We ran RPBE + transition-state theory with a kT/h prefactor on a regular Si-N bond near the interface of nitrided SiO2 on Si(001) (1.5 Å into the amorphous SiO2 from interface 1, total charge 0, reaction: Si-N + H2 → Si-H + H-N) (remark: one path at one site in one model; may include a change elsewhere in the stack; the reactants have a lower arrangement; not checked against measurements) and found that its log10 of the forward rate constant (s⁻¹) from the ZPE-corrected barrier at 125 °C is -10.7 and its log10 of the forward rate constant (s⁻¹) from the ZPE-corrected barrier at 400 °C is -0.8.
We ran HISS + transition-state theory with a kT/h prefactor on an O vacancy near the interface of La-doped HfO2/SiO2 on Si(001) (0.3 Å into the amorphous SiO2 from interface 3, the second interface of SiO2 with HfO2, total charge +1, reaction: H in the O vacancy → the vacancy + H on a nearby anion) (remark: one path at one site in one model; not checked against measurements) and found that its log10 of the forward rate constant (s⁻¹) from the ZPE-corrected barrier at 125 °C is -18.9, its log10 of the forward rate constant (s⁻¹) from the ZPE-corrected barrier at 400 °C is -5.7, its log10 of the reverse-reaction rate per second with zero-point vibrational energy correction, 125 °C is 9.4 and its log10 of the reverse-reaction rate per second with zero-point vibrational energy correction, 400 °C is 11.0.
We ran RPBE + transition-state theory with a kT/h prefactor on a vacant O site near the boundary between HfO2/SiO2 and a Si0.75Ge0.25(001) layer constrained to the in-plane Si lattice constant (2.6 Å into the amorphous SiO2 from interface 1, the upper (001) face of Si0.75Ge0.25 against SiO2, total charge 0, reaction: among the atoms of Si-Si + H2, a step that breaks H-H and forms Hf-O, Si-H and Si-H) (remark: one path at one site in one model; a more direct path may be much lower; the reactants have a lower arrangement; not checked against measurements) and found that its log10 of the forward rate constant (s⁻¹) from the ZPE-corrected barrier at 125 °C is -5.2 and its log10 of the forward rate constant (s⁻¹) from the ZPE-corrected barrier at 400 °C is 2.4.
We ran r2SCAN+rVV10 + transition-state theory with a kT/h prefactor on a Si dangling bond (backed by three N) near the interface of Si3N4 on the polar faces of Al0.25Ga0.75N (1.0 Å into the amorphous Si3N4 from interface 2, the N face, (000-1), of Al0.25Ga0.75N against Si3N4, total charge 0, reaction: Si• + H2 → Si-H + H) (remark: one path at one site in one model; not checked against measurements) and found that its log10 of the forward rate constant (s⁻¹) from the ZPE-corrected barrier at 125 °C is 7.6 and its log10 of the forward rate constant (s⁻¹) from the ZPE-corrected barrier at 400 °C is 10.0.
We ran RPBE + transition-state theory with a kT/h prefactor on a regular In–O bond near the a-SiO2/a-InGaZnO4 interface (model 2) (0.4 Å into the amorphous SiO2 from interface 1, total charge 0, reaction: In-O + H2O → In-OH + H-O) (remark: one path at one site in one model; the bonds that change differ from those named; an end point may not be fully relaxed; the start differs between HSE06 and r2SCAN; not checked against measurements) and found that its log10 of the forward rate constant (s⁻¹) from the ZPE-corrected barrier at 125 °C is -3.4 and its log10 of the forward rate constant (s⁻¹) from the ZPE-corrected barrier at 400 °C is 3.5.
We ran HISS + transition-state theory with a kT/h prefactor on near-interfacial oxygen vacancy in the Si4O5N2/Si(001) system (0.3 Å into the amorphous Si4O5N2 from interface 1, total charge 0, reaction: Si-Si + HCl → Si-Cl + H-Si) (remark: one path at one site in one model; not checked against measurements) and found that its log10 of the forward rate constant (s⁻¹) from the ZPE-corrected barrier at 125 °C is -9.5, its log10 of the forward rate constant (s⁻¹) from the ZPE-corrected barrier at 400 °C is -0.1, its log10 of the reverse-reaction rate per second with zero-point vibrational energy correction, 125 °C is -10.3 and its log10 of the reverse-reaction rate per second with zero-point vibrational energy correction, 400 °C is -0.6.
We ran LC-ωPBE + transition-state theory with a kT/h prefactor on a C dangling bond (backed by three Si, a C adatom over a second-layer C) near the interface of SiO2 on the polar faces of 4H-SiC (0.5 Å into the amorphous SiO2 from interface 1, the Si face, (0001), of 4H-SiC against SiO2, total charge 0, reaction: C• + H2 → C-H + H) (remark: one path at one site in one model; the released atom ends up bonded, not free; the same calculation in HSE06 missed its lab check) and found that its log10 of the forward rate constant (s⁻¹) from the ZPE-corrected barrier at 125 °C is 5.4, its log10 of the forward rate constant (s⁻¹) from the ZPE-corrected barrier at 400 °C is 8.7, its log10 of the reverse-reaction rate per second with zero-point vibrational energy correction, 125 °C is -23.3 and its log10 of the reverse-reaction rate per second with zero-point vibrational energy correction, 400 °C is -8.3.
We ran HISS + transition-state theory with a kT/h prefactor on a near-interface Si dangling bond backed by three O, SiO2 on Si0.75Ge0.25(001) strained to Si (3.6 Å into the amorphous SiO2 from interface 2, total charge 0, reaction: Si• + HF → Si-F + H) (remark: one path at one site in one model; the released atom ends up bonded, not free; not checked against measurements) and found that its log10 of the forward rate constant (s⁻¹) from the ZPE-corrected barrier at 125 °C is -0.1 and its log10 of the forward rate constant (s⁻¹) from the ZPE-corrected barrier at 400 °C is 5.5.